Computed values

According to GGA-PBEsol, a two-dimensional (2D) nanosheet of GaS (gallium(II) sulfide) has a calculated band-gap energy of 2.47 eV. At the r²SCAN level, Na2H2OSe [Pm] shows a calculated band-gap energy of 2.97 eV.